According to DFT (r2SCAN), IrPd3As8 (space group R-3, no. 148) has an elastic stiffness constant C15 of 2.3 GPa.
According to hybrid DFT (HSE06), Cu8O7 (space group Cm, no. 8) has a maximum magnitude of the atomic-sphere moment μ(Cu) of 0.71 μ_B and a maximum magnitude of the atomic-sphere moment μ(O) of 0.40 μ_B.
At the r2SCAN+rVV10 level, Sb2Po2S (space group R-3m) shows a 5s orbital population per Sb atom (occupied states) of 1.9, a mean energy of the filled antimony 5s states measured from the Fermi level of -8.80 eV, a 5p orbital population per Sb atom (occupied states) of 2.7, a 6p orbital population per Po atom (occupied states) of 4.1, a mean energy of the filled polonium 6p states measured from the Fermi level of -2.69 eV and a 3p orbital population per S atom (occupied states) of 4.6.
According to r2SCAN+rVV10, Cu2SnTe4 (space group I-42m, no. 121) has a ρλ along the worst axis of 21.7 ×10⁻¹⁶ Ω m².
At the DFT (r2SCAN) level, Ni2Au3Zn4 (space group C2/m, no. 12) shows a ⟨V_Bader⟩(Ni) of 12.3 Å³, a ⟨V_Bader⟩(Au) of 19.0 Å³ and a ⟨V_Bader⟩(Zn) of 11.4 Å³.
At the r2SCAN+U level, Sr2CaNpO6 (space group P2_1/c, no. 14) shows a Np-site μ_spin magnitude (incl. SOC) of 0.97 μ_B and a total m_s (with SOC) of 0.95 μB per formula unit.
At the DFT (r2SCAN) level, Y2MgZrN (space group P4/mmm, no. 123) shows a nearest-neighbour Zr–N distance of 2.27 angstrom, a nearest-neighbour Y–N distance of 2.43 angstrom and a nearest-neighbour Y–Mg distance of 3.33 angstrom.
According to DFT (r2SCAN), Ba5SrZn6 (space group Cmmm) has a ρλ along the worst axis of 20.2 ×10⁻¹⁶ Ω m².
At the r2SCAN+rVV10 shifted to the HSE06 gap level, Cs3Ba2PaS6 (space group C2/m, no. 12) shows a refractive index n (λ → ∞) of 2.06, a high-frequency dielectric constant ε_∞ of 4.23, an optical constant n at 589 nm of 2.14, a long-wavelength birefringence of 0.036, a refractive-index anisotropy at 589 nm of 0.044 and a V_d of 15.
At the DFT (r2SCAN) level, TlCuMnSe2 (space group I-4m2, no. 119) shows a Mn-site V_zz of 0.95 ×10²¹ V/m², a quadrupole asymmetry parameter for manganese of 0.02, a magnitude of the Mn quadrupole coupling constant of 7.58 MHz, a Mn NQR frequency ν_NQR (highest line) of 2.27 MHz, a Se-site V_zz of 4.17 ×10²¹ V/m² and a quadrupole asymmetry parameter for selenium of 0.83.
At the DFT (r2SCAN) level, LaTiF7 (space group P2_1/c, no. 14) shows a hull distance of 0.0 meV atom⁻¹, a crystal binding energy relative to isolated atoms of 5.69 eV/atom and a theoretical density of 3.80 g/cm3.
At the DFT (r2SCAN) level, Y2Rh9B6 (space group P6/mmm, no. 191) shows an elastic stiffness constant C11 of 350 GPa, an elastic stiffness constant C12 of 154 GPa, an elastic stiffness constant C13 of 129 GPa, an elastic stiffness constant C33 of 457 GPa and an elastic stiffness constant C44 of 103 GPa.
At the DFT (r2SCAN) level, NaGdW2O8 (space group I-4) shows a ⟨V_Bader⟩(Na) of 8.1 Å³, a ⟨V_Bader⟩(Gd) of 14.1 Å³, a ⟨V_Bader⟩(W) of 10.0 Å³ and a ⟨V_Bader⟩(O) of 14.1 Å³.
According to r2SCAN+U+rVV10, CsCdCrCl6 (space group P312) has a Cr-site V_zz of 0.00 ×10²¹ V/m², a Cl-site V_zz of 10.1 ×10²¹ V/m², a quadrupole asymmetry parameter for chlorine of 1, a magnitude of the Cl quadrupole coupling constant of 20.0 MHz and a Cl NQR frequency ν_NQR (highest line) of 11.5 MHz.
According to r2SCAN+rVV10, C17H8F3N5 (space group P-1, no. 2) has an electron m* at 12° relative to the a–b plane normal of 3.9 mₑ, an effective electron mass at 20° to the [1−10] direction of 12 mₑ and an electron effective mass at 20° from the normal to the bc plane of 14 mₑ.
At the r2SCAN shifted to the HSE06 gap level, Ti6O11(OH)2 (space group C2/m, no. 12) shows an absorption threshold for vertical transitions at α = 1 μm⁻¹ of 4.63 eV, a calculated blueshift of the absorption onset from the bandgap of 0.02 eV, an absorption threshold for vertical transitions at α = 10 μm⁻¹ of 4.67 eV, a direct-transition absorption coefficient α(589 nm) of 0.00 per μm and an ideal solar cell efficiency for a 0.5 μm thick absorber with direct absorption only of 0.0 %.